Simulation summary

Calculations on *HCOO → *HCO + *O over Ru(10-15) with optB88-vdW//rev-vdW-DF2 (remark: the same calculation in rev-vdW-DF2 missed its lab check; a much lower path may exist) yield a barrier height from the adsorbed reactant to the transition state of 1.22 eV.
With r2SCAN+rVV10//rev-vdW-DF2, we obtain for the breakup of an adsorbed N<sub>2</sub> molecule into 2 surface-bound nitrogen atoms on the Si-terminated (011) face of IrSi (unit cell edges b < a < c) (remark: the same calculation in rev-vdW-DF2 missed its lab check; a much lower path may exist) a barrier height from the adsorbed reactant to the transition state of 3.03 eV and an E<sub>TS</sub> relative to the gas-phase reactant of 2.88 eV.
Calculations on the reaction SiH2CH3* → CH3* + SiH2* on Si-terminated Mo5Si3(110) with optB88-vdW//rev-vdW-DF2 (remark: the same calculation in rev-vdW-DF2 missed its lab check) yield a barrier height from the adsorbed reactant to the transition state of 1.84 eV.
Calculations on *CH<sub>2</sub>NC(CH<sub>3</sub>)NC → *CHNC(CH<sub>3</sub>)NC + *H over Rh(111) with rev-vdW-DF2 (remark: this method missed its lab check) yield a barrier height from the adsorbed reactant to the transition state of 0.37 eV.
With RPBE//rev-vdW-DF2, we obtain for the dissociation of adsorbed CH<sub>3</sub>NHCH<sub>2</sub>CH<sub>2</sub>N(CH<sub>3</sub>)CH<sub>3</sub> into adsorbed CH<sub>3</sub>N(CH<sub>3</sub>)CH<sub>2</sub>CH<sub>2</sub>NCH<sub>3</sub> and H on the Ni/Si-terminated NiSi(111) surface a barrier height from the adsorbed reactant to the transition state of 0.61 eV and an E<sub>TS</sub> relative to the gas-phase reactant of 0.47 eV.
Calculations on the reaction chain-C6* → CCCC* + C2* on Ru/Si-terminated CsCl-type RuSi(110) (chain-C6: a chain of bare carbon atoms) with optB88-vdW//rev-vdW-DF2 (remark: the same calculation in rev-vdW-DF2 missed its lab check; the surface itself rearranges; a much lower path may exist) yield a barrier height from the adsorbed reactant to the transition state of 1.80 eV.
Calculations on the reaction TiCpCl2* → TiCpCl* + Cl* on Al-terminated γ-TiAl(110) with RPBE//rev-vdW-DF2 (remark: may include the slab's own magnetism) yield a barrier height from the adsorbed reactant to the transition state of 0.27 eV.
With optB88-vdW//rev-vdW-DF2, we obtain for the reaction cyclo[CH(SiCl)CHCHCHCH]* → (Cp)* + SiCl* on Ni-terminated δ-Ni2Si(100) (axes b < a < c) (remark: the same calculation in rev-vdW-DF2 missed its lab check) a barrier height from the adsorbed reactant to the transition state of 0.58 eV.
Calculations on the reaction SiIN(CH3)2* → SiN(CH3)2* + I* on Si-terminated C54-TiSi2(111) with RPBE//rev-vdW-DF2 yield a barrier height from the adsorbed reactant to the transition state of 0.25 eV.
Calculations on MoF<sub>6</sub>(a) → MoF<sub>5</sub>(a) + F(a) on the Mo(110) surface with a preadsorbed hydrogen density of 5.3 atoms/nm² (1.12 nm² cell) with RPBE//rev-vdW-DF2 (remark: DFT didn't follow the whole path; the saddle is mainly another motion than the bond's breaking; further bonds break past the saddle) yield a barrier height from the adsorbed reactant to the transition state of 0.78 eV.
Calculations on the elementary step MoO* → Mo* + O* over the silicon-terminated (10-11) facet of hexagonal MoSi<sub>2</sub> with optB88-vdW//rev-vdW-DF2 (remark: the same calculation in rev-vdW-DF2 missed its lab check; the saddle has no imaginary mode on a rigid slab; the barrier may be far too high, as the path may not begin at the reactant's lowest pose) yield a barrier height from the adsorbed reactant to the transition state of 0.92 eV.
With rev-vdW-DF2, we obtain for the decomposition of adsorbed Al(Me-amd)Cl to adsorbed Al(Me-amd) and adsorbed Cl on NiAl(110) terminated by both Al and Ni (Me-amd: N,N'-dimethylacetamidinate) (remark: this method missed its lab check; the top lies below the separated reactants or products) a barrier height from the adsorbed reactant to the transition state of 0.49 eV.
Calculations on the reaction SiBrI* → SiBr* + I* on Si-terminated Mo3Si(110) with RPBE//rev-vdW-DF2 yield a barrier height from the adsorbed reactant to the transition state of 0.16 eV.
Calculations on the elementary step *NO → *N + *O on the Al-terminated (001) surface of θ-phase CuAl<sub>2</sub> with optB88-vdW//rev-vdW-DF2 (remark: the same calculation in rev-vdW-DF2 missed its lab check; the saddle has no imaginary mode on a rigid slab; the surface itself rearranges) yield a barrier height from the adsorbed reactant to the transition state of 0.08 eV.
With RPBE//rev-vdW-DF2, we obtain for *Ir(CH<sub>2</sub>CHCHCH<sub>2</sub>) → *Ir(CH<sub>2</sub>CHCCH<sub>2</sub>) + *H over Ir(211) a barrier height from the adsorbed reactant to the transition state of 0.92 eV.
Calculations on splitting of chemisorbed RuCl(CO)<sub>2</sub> into adsorbed Ru(CO)<sub>2</sub> and a chlorine adatom on Al-terminated RuAl(100) with rev-vdW-DF2 (remark: this method missed its lab check) yield a barrier height from the adsorbed reactant to the transition state of 0.20 eV.
With r2SCAN+rVV10//rev-vdW-DF2, we obtain for the reaction CH3C(CH)O* → CH3CCH* + O* on Si-terminated CoSi2(111) (remark: the same calculation in rev-vdW-DF2 missed its lab check) a barrier height from the adsorbed reactant to the transition state of 1.22 eV.
With rev-vdW-DF2, we obtain for SiH<sub>3</sub>CH<sub>3</sub>* → SiH<sub>2</sub>CH<sub>3</sub>* + H* on the Sc/Si-terminated ScSi(010) surface (lattice constants c < a < b) (remark: this method missed its lab check) a barrier height from the adsorbed reactant to the transition state of 0.18 eV and an E<sub>TS</sub> relative to the gas-phase reactant of -0.91 eV.
With RPBE//rev-vdW-DF2, we obtain for the reaction Ta(CH3)* → Ta* + CH3* on N-terminated ε-TaN(10-11) a barrier height from the adsorbed reactant to the transition state of 1.19 eV.
Calculations on decomposition of surface-bound W(CH<sub>3</sub>) to W* and CH<sub>3</sub>* on Si-terminated tetragonal WSi<sub>2</sub> (112) with rev-vdW-DF2 (remark: this method missed its lab check; the saddle has no imaginary mode on a rigid slab; an earlier saddle may be higher) yield a barrier height from the adsorbed reactant to the transition state of 0.36 eV.
With optB88-vdW//rev-vdW-DF2, we obtain for splitting of chemisorbed AlCl<sub>2</sub> into adsorbed AlCl and a chlorine adatom on Al-terminated Al<sub>3</sub>Ti(110) (remark: the same calculation in rev-vdW-DF2 missed its lab check) a barrier height from the adsorbed reactant to the transition state of 0.36 eV.
With optB88-vdW//rev-vdW-DF2, we obtain for splitting of chemisorbed Ta(C<sub>2</sub>H<sub>5</sub>)(CH<sub>3</sub>)<sub>3</sub>Cl into adsorbed Ta(C<sub>2</sub>H<sub>4</sub>)(CH<sub>3</sub>)<sub>3</sub>Cl and a hydrogen adatom on Al-terminated Al<sub>3</sub>Ta(110) (remark: the same calculation in rev-vdW-DF2 missed its lab check; the barrier may be far too high, as the path may not begin at the reactant's lowest pose; further bonds break past the saddle) a barrier height from the adsorbed reactant to the transition state of 0.88 eV.
With optB88-vdW//rev-vdW-DF2, we obtain for the reaction W((CH3)3CN)2(N(CH3)2)* → W((CH3)3CN)(N(CH3)2)* + (CH3)3CN* on W(110) (remark: the same calculation in rev-vdW-DF2 missed its lab check) a barrier height from the adsorbed reactant to the transition state of 1.10 eV.
With RPBE//rev-vdW-DF2, we obtain for the splitting of CH<sub>3</sub>NC(CH<sub>2</sub>)NCH<sub>2</sub>* into CH<sub>3</sub>NCCH<sub>2</sub>* and CH<sub>2</sub>N* on the NiSi<sub>2</sub>(111) surface with silicon as the outermost layer a barrier height from the adsorbed reactant to the transition state of 0.93 eV.